With DD-r2SCAN, we obtain for the silicon-magnesium pair (Si<sub>Hf</sub>–Mg<sub>Hf</sub>) in monoclinic HfO<sub>2</sub> (in its lowest form at each charge) (remark: not checked against measurements) a relaxation volume ΔV<sub>rel</sub> of the -2 charge state, Fermi energy at the valence band edge of 2.8 Å^3, a trace of the relaxation volume tensor for q = -2, E<sub>F</sub> at the CBM of 0.3 Å^3, a gradient of formation energy against tensile biaxial strain, (001) plane, charge -2, p-type limit (E<sub>F</sub> at VBM) of 155 meV/% and a strain coefficient of the formation energy for uniaxial stress along [100], tension positive, charge state q = -2, E<sub>F</sub> = VBM of -28 meV/%.